Calculated properties

RPA@r2SCAN predicts that monoclinic B8As3P5 [Cm] has an energy of mixing from BP and BAs in the P63mc structure of 16.03 meV/atom. GFN1-xTB (tight binding) predicts that orthorhombic B2AsP [Pmc2_1] has an energy of mixing from BP and BAs in the P63mc structure of 10.77 meV/atom.